First-principles data

Formula, Symmetry, System, Theory, Remark, Result
CSiGe2, Pmn21, -, MACE-MPA-0 (machine-learned potential), doubtful: it relaxed to a cell whose proportions differ from the given one's by over 8%, formation energy 0.32 eV atom⁻¹
W3MoS4Te4, "Cm, no. 8", -, optB88-vdW, -, direction-averaged hole mass mh (harmonic mean) 1.025 mₑ
In7AlN8, "P3m1, no. 156", "O_i⁰, 48-atom simulation cell, with respect to the elemental phases", GGA-PBEsol, -, defect formation energy -1.05 eV
SiO2, I-42d, "Bi substituting for Si, 1 in 16", GGA-PBEsol, -, total spin magnetic moment of the cell 1 Bohr magnetons; highest spin magnetic moment among all atomic sites 0.160 Bohr magnetons
(11-20) AgCu2 surface, "P-3m1, no. 164", 5.4 Å thick film, r2SCAN meta-GGA, "doubtful: the k-mesh, or the interpolation on it, may be too coarse", electronic DOS in a window of about ±0.2 eV centered on the Fermi energy 0.333 states/eV per atom
Cs2UBr6, "Fm-3m, no. 225", -, MGGAC, -, highest spin magnetic moment among all atomic sites 2.122 Bohr magnetons
(110) B2 ScCo surface, -, 8.7 Å thick film, GGA-PBEsol, doubtful, γ_surf 1.99 J/m²
W2B3, "Imm2, no. 44", "V_W⁰ (10-fold site), 25-atom host supercell", DFT-LDA, -, electronic DOS in a window of about ±0.4 eV centered on the Fermi energy 0.244 states/eV per atom
Ti3Ta2Ge3, "P6_3/mcm, no. 193", "C_i⁰, 32-atom simulation cell, with respect to the elemental phases", HSE06 hybrid DFT, doubtful: it includes the strain energy of another functional's geometry, defect formation energy -2.39 eV
tetragonal PbTiO3, P4mm, "Sr substituting for Ti, 1 in 8", PET-OMat-S (machine-learned potential), -, substitution energy 4.74 eV
Zr3AgZn2, "P4/mmm, no. 123", "V_Zr⁰ (8-fold site), 24-atom host supercell", r2SCAN meta-GGA, -, "avg. 1NN radial relaxation around the defect (+ outward, − inward) -0.224 Å; maximum host-atom displacement Δr_max 0.224 Å"
Sr2Rh2GeSi, "P4mm, no. 99", "V_Sr⁰ (next to 4 Rh and 4 Si), 24-atom host supercell", vdW-DF3-opt2, -, electronic DOS in a window of about ±0.4 eV centered on the Fermi energy 0.554 states/eV per atom
Sc2CoSiGe, "C2/m, no. 12", "Hf_Sc (6-fold site), 1/12 substitution", rev-vdW-DF2, doubtful: it includes the strain energy of another functional's geometry, substitution energy 0.33 eV
GeSiN2O, "Pmm2, no. 25", -, HSE06 hybrid DFT, -, cell length a 2.978 Å; unit-cell parameter b 9.048 Å; c-axis lattice parameter 4.800 Å
Sc4AsTe3, "Cmmm, no. 65", "Ni_As, 1/4 substitution", r2SCAN meta-GGA, -, electronic DOS in a window of about ±0.4 eV centered on the Fermi energy 0.502 states/eV per atom
GaAl2B2P3N2, "Imm2, no. 44", -, PET-MAD-S 1.6 (machine-learned potential), -, atomic volume 13.1 Å3/atom
(11-20) BaNiO3 surface, "P6_3mc, no. 186", 8.4 Å thick film, HSE12, -, calculated band gap Eg 2.89 eV
(110) Pb5S3Se2 surface, "I4/mmm, no. 139", 12.0 Å thick film, r2SCAN+rVV10, -, ionization energy 4.56 eV
(110) SrAgBi surface, "F-43m, no. 216", 5.0 Å thick film, HSE06 hybrid DFT, -, CBM depth below vacuum 2.74 eV
Hf4SbAs2P, P-6m2, -, MACE-MPA-0 (machine-learned potential), without LO-TO splitting, highest optical phonon frequency at Γ 277 cm⁻¹
K3AlO3, C2/m, "neutral Al vacancy, 28-atom cell, from the pure elements", GGA-PBEsol, -, defect formation energy 11.18 eV
MoCo2Pt, I-4m2, -, EAM (force field), -, lowest Γ-point phonon frequency excluding acoustic modes (imaginary reported as negative) 142.7 cm⁻¹
ScRhCu4, "F-43m, no. 216", "Sc_Rh⁰, 24-atom host supercell", r2SCAN meta-GGA, -, electronic DOS in a window of about ±0.4 eV centered on the Fermi energy 0.597 states/eV per atom
MnPd2O6, P-31m, "sheet, 1 layer", r2SCAN+rVV10, -, net magnetic moment μ 0.33 Bohr magnetons per atom
CdZn6Se3Te4, R3m, -, r2SCAN meta-GGA, -, calculated largest energy gap near the Fermi level 0.580 eV; calculated HOMO-LUMO gap 0.580 eV
arsenopyrite-type IrN2, -, "S_N (site 1 of 2), 1/32 substitution", r2SCAN-L, -, calculated largest energy gap near the Fermi level 0.211 eV; calculated HOMO-LUMO gap 0.000 eV
LiScI4, C2/m, -, sX-LDA, doubtful, CBM effective mass 1.11 mₑ
Pd2AgS3, "P-3m1, no. 164", "Se_S, 1/18 substitution", HSE06 hybrid DFT, doubtful: it includes the strain energy of another functional's geometry, substitution energy -0.06 eV
(110) Sc5MnCu4 surface, "P4/mmm, no. 123", 6.7 Å thick film, r2SCAN+rVV10, doubtful, net magnetic moment μ 0.38 Bohr magnetons per atom
(11-20) Ti6GaC surface, "R-3, no. 148", 3.9 Å thick film, HISS, -, electronic DOS in a window of about ±0.2 eV centered on the Fermi energy 0.660 states/eV per atom
Sc2InGaN4, "Pmmm, no. 47", "As_N (next to 2 Ga and 4 Sc), 1/16 substitution", r2SCAN+D3(BJ), -, substitution energy 4.56 eV
(11-20) NaLi2LaP2 surface, "P-3m1, no. 164", 8.6 Å thick film, PET-OMat-S+D3(BJ) (machine-learned potential), -, γ_surf 1.15 J/m²